First-principles data

## hexagonal BaIn2As2 [P6_3/mmc], (10-10) surface
r²SCAN+rVV10 results
E_surf: 0.69 J m⁻²